Computed values

MgWPd6 intermetallic (P4/mmm, No. 123), neutral antisite Mg on the Pd sublattice (next to 2 Mg, 8 Pd and 2 W), 32-atom simulation cell / r2SCAN+SOC / electronic DOS in a window of about ±0.4 eV centered on the Fermi energy 0.512 states/eV per atom
Hf2WGa3 (R-3m) / r2SCAN meta-GGA / electronic DOS in a window of about ±0.4 eV centered on the Fermi energy 0.467 states/eV per atom / Hill shear modulus 94.43 GPa / modulus of elasticity (Hill average) 236.5 GPa / elastic constant C11 263.2 GPa / elastic constant C12 93.41 GPa / elastic constant C13 107.5 GPa
MgAg6Bi (P-6m2) / r2SCAN meta-GGA / electronic DOS in a window of about ±0.4 eV centered on the Fermi energy 0.305 states/eV per atom
Mg2Hf2Pt3 (R3m), Ag substituting for Mg (13-fold site), 1 in 8 / r2SCAN meta-GGA (remark: doubtful) / electronic DOS in a window of about ±0.4 eV centered on the Fermi energy 0.368 states/eV per atom
α-elemental tin (Fd-3m, No. 227), Ru on a lattice site, 1 out of 32 / HISS / electronic DOS in a window of about ±0.4 eV centered on the Fermi energy 0.068 states/eV per atom
TaSnSSe3 (P3m1), neutral Sn-on-S antisite, 24-atom cell / MVS / electronic DOS in a window of about ±0.4 eV centered on the Fermi energy 0.322 states/eV per atom
D024 Pt3Ti, Cd substituting for Pt (site 1 of 2), 1 out of 24 / DFT-LDA / electronic DOS in a window of about ±0.4 eV centered on the Fermi energy 0.639 states/eV per atom
gamma-VH2 (Fm-3m), neutral H vacancy, 24-atom cell / DFT (PBEsol) / electronic DOS in a window of about ±0.4 eV centered on the Fermi energy 0.496 states/eV per atom
Mg3Y4Ga (P4/mmm) / r2SCAN+D3(BJ) / electronic DOS in a window of about ±0.4 eV centered on the Fermi energy 0.823 states/eV per atom
W3Si5C8 (Cm), neutral Si-on-C antisite (site 4 of 8), 32-atom cell / vdW-DF / electronic DOS in a window of about ±0.4 eV centered on the Fermi energy 0.226 states/eV per atom
CaPtAl3 intermetallic (Fmm2, No. 42) / DFT (PBEsol) / electronic DOS in a window of about ±0.4 eV centered on the Fermi energy 0.443 states/eV per atom / Hill shear modulus 33.87 GPa / modulus of elasticity (Hill average) 89.57 GPa / νH 0.322 / polycrystalline longitudinal sound velocity 4.885 km/s / transverse acoustic velocity vT in polycrystalline form 2.502 km/s
MgScNi intermetallic (P31m, No. 157), Co substituting for Ni (9-fold site), 1 out of 9 / DFT (PBEsol) / electronic DOS in a window of about ±0.4 eV centered on the Fermi energy 0.822 states/eV per atom
ZrP (R3m), neutral Zr interstitial, 28-atom cell / SG4 / electronic DOS in a window of about ±0.4 eV centered on the Fermi energy 0.372 states/eV per atom
MoN (molybdenum mononitride) (P63/mmc, No. 194) / r2SCAN meta-GGA / electronic DOS in a window of about ±0.4 eV centered on the Fermi energy 0.410 states/eV per atom
Ta2Nb10Sn3As (Pmmm), Pb substituting for Sn (next to 10 Nb and 2 Ta), 1 in 6 / BEEF-vdW / electronic DOS in a window of about ±0.4 eV centered on the Fermi energy 1.010 states/eV per atom
La6CO5 (C2/m) / HSE06 hybrid DFT / electronic DOS in a window of about ±0.4 eV centered on the Fermi energy 0.289 states/eV per atom
TiV2Ru intermetallic (F-43m, No. 216) / HSE06 hybrid DFT / electronic DOS in a window of about ±0.4 eV centered on the Fermi energy 0.938 states/eV per atom
AuCu5Sn3Bi3 intermetallic (P3m1, No. 156), Fe substituting for Cu (site 1 of 5), 1 out of 15 / r2SCAN+rVV10 / electronic DOS in a window of about ±0.4 eV centered on the Fermi energy 0.400 states/eV per atom / spin polarization around the Fermi energy -4.57 % / total magnetization of the cell 2.782 μ_B / largest on-site spin moment 2.738 μ_B
NbCoAl5 intermetallic (P4/mmm, No. 123) / TM / electronic DOS in a window of about ±0.4 eV centered on the Fermi energy 0.492 states/eV per atom
titanium aluminum carbide Ti3AlC (Cmcm, No. 63), neutral native Al interstitial, 30-atom simulation cell / MS-PBEl / electronic DOS in a window of about ±0.4 eV centered on the Fermi energy 0.629 states/eV per atom
TiNb2WCo2 (I4mm) / HSEsol / electronic DOS in a window of about ±0.4 eV centered on the Fermi energy 0.712 states/eV per atom
HfRh4Ga3 (P4/mmm), neutral Rh-on-Ga antisite (site 1 of 3), 32-atom cell / HSE06 hybrid DFT / electronic DOS in a window of about ±0.4 eV centered on the Fermi energy 0.291 states/eV per atom
yttrium nickel copper phosphide Y2Ni4CuP3 (P-4m2, No. 115) / HSE12s / electronic DOS in a window of about ±0.4 eV centered on the Fermi energy 0.308 states/eV per atom
Pt7Cu intermetallic (Fm-3m, No. 225), Rh substituting for Pt (next to 12 Pt), 1 out of 28 / r2SCAN+rVV10 / electronic DOS in a window of about ±0.4 eV centered on the Fermi energy 1.123 states/eV per atom